Computed values

According to GGA-PBEsol, rhombohedral KLiTa2O6 [R3, rhombohedral] (under 6 GPa) has a change in volume of -5.876 %.